HSE06 run on tantalum iridium indium antimonide Ta2Ir2InSb [I-42d, tetragonal], wavelength: 365 finished: 365 nm refractive index calculated with the HSE06 hybrid functional = 4.49, Δn at 365 nm (HSE06 bands) = 0.099